* TaNbSi3As (Cm), in the unit cell of TaNbAsP3: r²SCAN ⟨d_NN⟩ 2.512 Å, mean radius of the first coordination shell around the silicon site 2.667 Å
* Sm3YO4Br4 (I4mm): GGA-PBEsol density of states within about 0.4 eV of the Fermi energy 1.604 states/eV per atom, spin polarisation near the Fermi level 100 %, largest single-site spin moment (m_max) 4.956 Bohr magnetons, SmOBr–YOBr mixing energy (P4/nmm endmembers as reference) 11.57 meV atom⁻¹
* MnZn3Te4 (P-42m): GGA-PBEsol elastic Debye temperature θ_D 204.8 K
* Sr3Mg2Cu2As4 (P-3m1): PET-OMat-S (machine-learned potential) bulk modulus B_0 52 GPa